Computed values

SevenNet-0 (machine-learned potential) run on indium tin antimonide (InSnSb) (P3m1, no. 156) finished: VRH shear modulus G = 13.27 GPa, Young's modulus E in the Hill approximation = 33.70 GPa, single-crystal elastic constant C11 = 42.41 GPa, single-crystal elastic constant C12 = 13.42 GPa, single-crystal elastic constant C13 = 19.31 GPa, single-crystal elastic constant C33 = 31.74 GPa
HSE06+D3(BJ) run on Ti2PtS4Se2 (P3m1) finished: VRH shear modulus G = 35.90 GPa, Young's modulus E in the Hill approximation = 87.56 GPa, single-crystal elastic constant C11 = 158.0 GPa, single-crystal elastic constant C12 = 39.99 GPa, single-crystal elastic constant C13 = 21.47 GPa, single-crystal elastic constant C33 = 54.27 GPa